Calculated properties

## Co2HfSi2 (I4/mmm), +3% uniaxial strain along [110], other dimensions held
r²SCAN results
remark: doubtful
energy relative to the unstrained cell: 13.17 meV/atom

## cubic potassium tantalate, -0.5% biaxial strain in the (110) plane
r²SCAN-L results
energy relative to the unstrained cell: 1.055 meV/atom
mean in-plane stress, positive in tension: -2.086 GPa

## zeta′-Au5Sn, +4.5% shear strain between [0001] and [1-100]
PET-OMAD-S (machine-learned potential) results
energy relative to the unstrained cell: 1.898 meV/atom
shear stress: 0.908 GPa

## In3Ga2BSb6 (P3m1), +2% biaxial strain in the (11-20) plane, other dimensions held
PET-OMat-S (machine-learned potential) results
energy relative to the unstrained cell: 7.554 meV/atom
mean in-plane stress, positive in tension: 1.859 GPa

## MgCdZn2O4 (R3m), +1% biaxial strain in the (11-20) plane
MACE-MPA-0 (machine-learned potential) results
energy relative to the unstrained cell: 1.513 meV/atom
mean in-plane stress, positive in tension: 1.802 GPa

## Mg6Si2NF (Fm-3m), +1.6% biaxial strain in the (111) plane, other dimensions held
HSE results
energy relative to the unstrained cell: 4.417 meV/atom
mean in-plane stress, positive in tension: 2.748 GPa

## Au3Cu7 (C2/m), +2.4% uniaxial strain along [100]
MACE-MPA-0 (machine-learned potential) results
energy relative to the unstrained cell: 2.404 meV/atom
uniaxial stress, positive in tension: 2.215 GPa

## In3AlGaPAs4 (C2), -4.5% biaxial strain in the (100) plane
r²SCAN results
energy relative to the unstrained cell: 34.99 meV/atom
mean in-plane stress, positive in tension: -5.101 GPa